Simulation summary

## PtTe2 (P-3m1)
r²SCAN results
electronic density of states near the Fermi level (within about 0.4 eV): 0.374 states/eV per atom

## Cu3AsS4 (#215), B(As), 1/4 substitution
HISS results
electronic density of states near the Fermi level (within about 0.4 eV): 0.346 states/eV per atom

## PbSn2HgTe4 (#10), In(Sn) (site 2 of 2), with 25% indium
SCAN results
electronic density of states near the Fermi level (within about 0.4 eV): 0.394 states/eV per atom

## PdAu2In (P4/mmm), Ni substituting for Au, 1 in 16
HSE results
electronic density of states near the Fermi level (within about 0.4 eV): 0.335 states/eV per atom

## SrNiSi2 (#166)
r²SCAN results
electronic density of states near the Fermi level (within about 0.4 eV): 0.334 states/eV per atom

## CaNi3CuB (#191)
HISS results
electronic density of states near the Fermi level (within about 0.4 eV): 0.223 states/eV per atom

## Co3Si2 (#164), Al(Si), 1/12 substitution
r²SCAN results
electronic density of states near the Fermi level (within about 0.4 eV): 0.477 states/eV per atom

## ordered Mg2.5Zn0.5In (#12), neutral V(In), calculated in a cell of 32 atoms
HSE12s results
electronic density of states near the Fermi level (within about 0.4 eV): 0.362 states/eV per atom